First-principles data

Crystal & Space group & System & Functional & Remark & ω$_{max}$(Γ) [cm-1] \\
\hline
ordered Sc$_{0.5}$In$_{0.5}$N & P$\bar{3}$m1 & - & MACE-MPA-0 (machine-learned potential) & without LO-TO splitting & 575 \\
NbZrO$_{4}$ & P$\bar{4}$m2 & - & MACE-MPA-0 (machine-learned potential) & without LO-TO splitting & 566 \\
NbScSiGe & Pmc2$_{1}$ & - & SevenNet-l3i5 (machine-learned potential) & without LO-TO splitting & 371 \\
WTaAs$_{2}$Cl$_{2}$ & P$\bar{6}$m2 & - & PBE+D3(BJ) & without LO-TO splitting & 300 \\
SbGaS$_{2}$Te & Imm2 & - & PET-OMAD-S (machine-learned potential) & without LO-TO splitting & 326 \\
TiMnLa$_{2}$O$_{6}$ & Fm$\bar{3}$m & - & PET-OMat-S (machine-learned potential) & without LO-TO splitting & 795 \\
alpha-NaAlO2 & R-3m & - & DFT-LDA & without LO-TO splitting & 677 \\
Cu$_{2}$CsBr$_{3}$ & Cmcm & ε$_{biax}$ = -3.6% in the (001) plane & DFT (PBE) & without LO-TO splitting & 198 \\
Al$_{2}$CuAg & Pmm2 & - & EAM (force field) & doubtful: it relaxed to a cell whose proportions differ from the given one's by over 8%; without LO-TO splitting & 304 \\
ordered Hf$_{0.5}$Zr$_{0.5}$Se$_{2}$ & - & two-dimensional crystal, in-plane ε$_{xx}$ = ε$_{yy}$ = +1% & PET-MAD-S 1.6 (machine-learned potential) & without LO-TO splitting & 238 \\
Mo$_{2}$NbN$_{3}$ & P$\bar{3}$m1 & - & MACE-MPA-0 (machine-learned potential) & without LO-TO splitting & 605 \\
InMgGe & F$\bar{4}$3m & - & PET-OMAD-S (machine-learned potential) & without LO-TO splitting & 173 \\
B1 MgSe & - & - & DFT (PBEsol) & without LO-TO splitting & 191 \\
cubic CaTiO3 & Pm-3m & - & DFT (PBEsol) & without LO-TO splitting & 589 \\
Cu$_{2}$Au & P$\bar{3}$m1 & -1% strain applied along the [0001] axis & PET-OMAD-S (machine-learned potential) & without LO-TO splitting & 242 \\
SnAuLu & F$\bar{4}$3m & at a pressure of 1 GPa & DFT (PBEsol) & without LO-TO splitting & 155 \\